With ωB97X-D3(BJ), we obtain for gaseous ClF (name: chlorine monofluoride) a Hirshfeld charge on Cl of 0.09 e and a Hirshfeld charge on F of -0.09 e.

With ωB97X-D3(BJ), we obtain for gaseous HCl (name: hydrogen chloride) a Hirshfeld charge on Cl of -0.13 e and a Hirshfeld charge on H of 0.13 e.

With ωB97X-D3(BJ), we obtain for gaseous ClO3 (name: chlorine trioxide) a Hirshfeld charge on Cl of 0.62 e, a Hirshfeld charge on each O atom of -0.21 e, an unpaired spin population on chlorine from Hirshfeld analysis of 0.31 and a Hirshfeld spin density on each oxygen atom of 0.23.